crystal; space group; system; method; theoretical electronic band gap [eV]
BaPdZn2; R-3m; -; HISS+SOC; 0.00
WTi3O8; Immm; -; HSE12; 0.00
Bi2CaO6; P-31m; under biaxial strain of -0.5% in the (0001) plane; r2SCAN; 1.70
ordered Fe3Sn0.5Si0.5; P4/mmm; -; LDA; 0.00